{"compound": "sapphire (Al₂O₃)", "system": "v(O)-F(O) associate, total magnetic moment 0 μB for q = -1 and 1 μB for q = -2", "method": "HSE", "remark": "the same atoms are lower as another defect", "double acceptor level (-/2-) above Ev [eV]": 7.92, "double acceptor level (-/2-) below Ec [eV]": 0.19}
{"compound": "diamond cubic Si", "space_group": "Fd3̄m, cubic", "system": "Hᵢ-Au(Si) associate, most favourable atomic arrangement for each defect charge", "method": "DD-r2SCAN", "remark": "the spin is unsure", "acceptor level (0/-) above Ev [eV]": 0.63, "pressure dependence of the (0/-1) level above EV, d(ET − EV)/dP [meV/GPa]": -8, "d(EC − ET)/dp, 0/-1 level [meV/GPa]": -9}
{"compound": "HfO₂", "space_group": "P4₂/nmc, tetragonal", "system": "Sc(Hf)", "method": "HSE", "remark": "less sure for a partly filled d or f shell; the host's gap may be too narrow; not checked against measurements", "transition level (+/-) above Ev [eV]": 1.56, "transition level (+/-) below Ec [eV]": 4.78}
{"compound": "HfZrO₄", "space_group": "P2₁, monoclinic", "system": "Rh(Hf), ordered phase of the alloy", "method": "r2SCAN with HSE06 band edges", "remark": "less sure for a partly filled d or f shell; an unsure finite-size correction; the host's gap may be too narrow", "transition level (3-/5-) above Ev [eV]": 4.66, "transition level (3-/5-) below Ec [eV]": 1.05}
{"compound": "4H-SiC", "system": "Ruᵢ, spin-polarized, total moment 1 μB at charge state +1 and 0 μB at charge state 0, not the lowest-energy structure but a metastable one at charge state 0", "method": "r²SCAN", "remark": "one charge is never the lowest (negative U); this method missed its lab check", "donor level (+/0) above Ev [eV]": 2.18, "donor level (+/0) below Ec [eV]": 0.43}